With PBEsol + harmonic transition-state theory on rescaled r²SCAN geometries and vibrations, we obtain for O hopping between interstitial positions in hexagonal NbB₂ (niobium diboride) in P6/mmm, #191 (in the fastest direction, within the (001) plane, under 1 bar of O2, as if the solution stayed dilute and no compound formed) (remark: not checked against measurements; the real crystal is probably full of vacancies, unlike this ideal one) a log10 permeability in atoms/(m·s) at 100 °C of -19.6, a log10 permeability in atoms/(m·s) at 400 °C of -3.2 and a log10 permeability in atoms/(m·s) at 800 °C of 4.5.
Calculations on F hopping between interstitial positions in hexagonal WC (tungsten carbide) in P-6m2, #187 (on the way F takes a site of C and pushes that atom out, in the fastest direction, along [001], under 1 bar each of HF and H2, as if the solution stayed dilute and no compound formed) with r²SCAN + harmonic transition-state theory (remark: not checked against measurements; a lower path may have been missed) yield a log10 permeability in atoms/(m·s) at 100 °C of -99.9, a log10 permeability in atoms/(m·s) at 400 °C of -47.4 and a log10 permeability in atoms/(m·s) at 800 °C of -23.0.
Calculations on O hopping between interstitial positions in cubic CoSi₂ (cobalt disilicide) in Fm-3m, #225 (under 1 bar of O2, as if the solution stayed dilute and no compound formed) with r²SCAN + harmonic transition-state theory (remark: not checked against measurements; one saddle of the network is mostly a move of host atoms, with an assumed prefactor; one hop wasn't confirmed by a DFT saddle, so a barrier may be higher; beyond the dilute limit, so only a formal value) yield a log10 permeability in atoms/(m·s) at 100 °C of 16.0, a log10 permeability in atoms/(m·s) at 400 °C of 17.1 and a log10 permeability in atoms/(m·s) at 800 °C of 17.7.
Calculations on C hopping between interstitial positions in cubic WN (tungsten mononitride) in Pm-3m, #221 (on the way C takes a site of N and pushes that atom out, under 1 bar each of CH4 and H2, as if the solution stayed dilute and no compound formed) with r²SCAN + harmonic transition-state theory (remark: not checked against measurements; a lower path may have been missed; reaching this path from the most stable site may cost more; beyond the dilute limit, so only a formal value) yield a log10 permeability in atoms/(m·s) at 800 °C of -3.5.
Calculations on Cl hopping between interstitial positions in hexagonal TaSi₂ (tantalum disilicide) in P6₂22, #180 (in the fastest direction, within the (001) plane, under 1 bar of Cl2, as if the solution stayed dilute and no compound formed) with r²SCAN + harmonic transition-state theory (remark: not checked against measurements; one saddle of the network is mostly a move of host atoms, with an assumed prefactor) yield a log10 permeability in atoms/(m·s) at 100 °C of -83.8, a log10 permeability in atoms/(m·s) at 400 °C of -38.7 and a log10 permeability in atoms/(m·s) at 800 °C of -17.7.
Calculations on F hopping between interstitial positions in cubic NbC (niobium carbide) in Fm-3m, #225 (at rest F takes a site of C and pushes that atom out, under 1 bar of F2, as if the solution stayed dilute and no compound formed) with PBEsol + harmonic transition-state theory on rescaled r²SCAN geometries and vibrations (remark: not checked against measurements; the defect's cell may have distorted, which slightly raises its energy; one saddle of the network is mostly a move of host atoms, with an assumed prefactor) yield a log10 permeability in atoms/(m·s) at 100 °C of -34.2, a log10 permeability in atoms/(m·s) at 400 °C of -11.1 and a log10 permeability in atoms/(m·s) at 800 °C of -0.2.
Calculations on He hopping between interstitial positions in orthorhombic Ni₂Si (dinickel silicide) in Pnma, #62 (in the fastest direction, along [010], under 1 bar of He, as if the solution stayed dilute and no compound formed) with r²SCAN + harmonic transition-state theory (remark: not checked against measurements; an unconverged hop may be higher) yield a log10 permeability in atoms/(m·s) at 100 °C of -54.4, a log10 permeability in atoms/(m·s) at 400 °C of -23.0 and a log10 permeability in atoms/(m·s) at 800 °C of -8.4.
Calculations on B hopping between interstitial positions in trigonal Ta₂N (ditantalum nitride) in P-31m, #162 (at rest B takes a site of N and pushes that atom out, in the fastest direction, within the (001) plane, under 1 bar each of B2H6 and H2, as if the solution stayed dilute and no compound formed) with PBEsol + harmonic transition-state theory on rescaled r²SCAN geometries and vibrations (remark: not checked against measurements; the lowest interstitial has a host atom off its site, which may take a high barrier to reach; in the undisturbed crystal it would dissolve less, bind to vacancies more strongly and perhaps move faster; reaching this path from the most stable site may cost more; beyond the dilute limit, so only a formal value) yield a log10 permeability in atoms/(m·s) at 100 °C of -13.6, a log10 permeability in atoms/(m·s) at 400 °C of 4.6 and a log10 permeability in atoms/(m·s) at 800 °C of 13.1.
Calculations on O migration by the interstitial mechanism in HfB2 in P6/mmm (in the fastest direction, along [001], under 1 bar of O2, as if the solution stayed dilute and no compound formed) with RPBE + harmonic transition-state theory on rescaled r²SCAN geometries and vibrations (remark: not checked against measurements) yield a log10 permeability in atoms/(m·s) at 100 °C of -26.3, a log10 permeability in atoms/(m·s) at 400 °C of -6.5 and a log10 permeability in atoms/(m·s) at 800 °C of 2.7.